Formula & Symmetry & Method & Remark & Result \\
\hline
orthorhombic Te3Tl2 & Pnma, no. 62 & r2SCAN & without LO-TO splitting & top zone-centre optical mode 154 cm-1 \\
tetragonal Mn4NiS5 & I4/m, no. 87 & r²SCAN+rVV10, averaged at 300 K & - & average hole effective mass 0.44 m₀ \\
cubic BeLiPdPt & F-43m, no. 216 & PBEsol & - & volumetric mass density 11.50 g/cm^3; electronic DOS g(E_F) 0.25 per eV per atom \\
orthorhombic AcHf2O6Rb & Pmn2_1, no. 31 & r2SCAN & - & volumetric mass density 8.93 g/cm^3; cohesive energy per atom 6.91 eV/atom \\
orthorhombic Ag3LiTe4 & Pnma, no. 62 & r²SCAN+rVV10 & - & formation enthalpy -0.24 eV/atom \\
monoclinic AgLiS4Y2 & C2/m, no. 12 & r2SCAN & - & volumetric mass density 4.17 g/cm^3; decomposition energy (negative if stable) 17 meV atom⁻¹ \\
cubic GaPdSb & F-43m, no. 216 & PBEsol with the coupling to phonons & - & γ 3.83 mJ/(mol K²) \\
Ca3NS & P3m1 & r2SCAN & - & average volume per atom 24.2 Å3/atom \\
NaLiWO4 & Imma & r2SCAN & - & computed direct band gap 5.47 eV \\
cubic BiLi2Mg & Fm-3m, no. 225 & r²SCAN+rVV10, from the optical spectrum & - & free-carrier plasma energy 6.02 eV \\
Li2PdCd & Fm-3m & r²SCAN, from the optical spectrum & - & free-carrier plasma energy 7.52 eV \\
orthorhombic AsClSi & Pnnm, no. 58 & r²SCAN+D4, averaged at 300 K & - & average hole effective mass 0.41 m₀ \\
monoclinic AgF6Sc & P2_1/c, no. 14 & r2SCAN & - & formation enthalpy -2.69 eV/atom \\
Cs3Sc2Cl9 & R-3c & r²SCAN+rVV10 & - & formation enthalpy -2.55 eV/atom \\
CaLa2GeBr4 & P-3m1 & r²SCAN+rVV10 & - & volumetric mass density 4.46 g/cm^3; decomposition energy (negative if stable) 5 meV atom⁻¹; cohesive energy per atom 4.52 eV/atom \\
monoclinic Cl6Na2Pt & P2_1/c, no. 14 & r²SCAN+rVV10 & - & average volume per atom 22.5 Å3/atom \\